First-principles data

Crystal & Case & Theory & Remark & Thermodynamic threshold (T = 0 K) [eV] \\
\hline
the gas-phase dissociative electron attachment e⁻ + Si(iBu)F3 → Si(iBu)F2⁻ + F & - & B2GP-PLYP-D3(BJ)//ωB97X-D3(BJ) & not checked against measurements & 5.40 \\
reaction Ru(O)H2(g) + e⁻ → RuH2⁺(g, rearranged) + O⁻(g) + e⁻ & - & PBE0-D3(BJ)//ωB97X-D3(BJ) & not checked against measurements & 11.02 \\
gas-phase dissociative electron attachment e⁻ + GaCl3(PMe3) → GaCl2(PMe3) + Cl⁻ & - & ωB97M-V//ωB97X-D3(BJ) & not checked against measurements & 0.90 \\
the gas-phase ion-pair formation e⁻ + MoCl3(NCMe)2 → MoCl3(NCMe)⁻ + MeCN⁺ + e⁻ & NCMe: acetonitrile & PBE0-D3(BJ)//ωB97X-D3(BJ) & not checked against measurements & 10.66 \\
dissociative electron capture by gaseous SiHCl2I to give SiHCl2 + I⁻ & - & r²SCAN-D4//ωB97X-D3(BJ) & not checked against measurements & 0.03 \\
reaction MgCl(NCO)(g) + e⁻ → MgCl(g) + NCO⁻(g) & - & CCSD(T)//ωB97X-D3(BJ) & not checked against measurements & 1.21 \\
the gas-phase dissociative electron attachment e⁻ + HfPh(OMe)3 → Hf(OMe)3⁻ + Ph & - & B2GP-PLYP-D3(BJ)//ωB97X-D3(BJ) & not checked against measurements & 3.59 \\
gas-phase electron–InF3(C2H4) collision process yielding the InF2(C2H4)⁺ fragment ion, a neutral F atom and 2 free electrons & - & PBE0-D3(BJ)//ωB97X-D3(BJ) & not checked against measurements & 12.23 \\
gas-phase dissociative ionization e⁻ + 1,3,5-C6H3F3 → C6H3F2⁺ (SMILES Fc1c[c]cc(F)c1) + F + 2 e⁻ & parent molecule: 1,3,5-trifluorobenzene & ωB97M-V//ωB97X-D3(BJ) & - & 14.32 \\
gas-phase dissociative ionization e⁻ + AlMe3(OH2) → AlMe2(OH2)⁺ + CH3 + 2 e⁻ & - & ωB97M-V//ωB97X-D3(BJ) & not checked against measurements & 8.59 \\
gas-phase electron–MgI(NH2) collision process yielding the Mg(NH2)⁺ fragment ion, a neutral I atom and 2 free electrons & - & PBE0-D3(BJ)//ωB97X-D3(BJ) & not checked against measurements & 10.65 \\
dissociative electron capture by gaseous OsF6 to give OsF5 + F⁻ & - & B2GP-PLYP-D3(BJ)//ωB97X-D3(BJ) & not checked against measurements & 0.07 \\